Crystal; Space group; Method; Result
tetragonal Sn₃ZnRu₄La₂; No. 115; WC; electronic density of states near the Fermi level (within about 0.2 eV) 0.488 states/eV per atom
tetragonal Cu₂RhSc; No. 139; WC; "electronic density of states near the Fermi level (within about 0.2 eV) 0.318 states/eV per atom; average Fermi velocity 4.538 10⁵ m/s"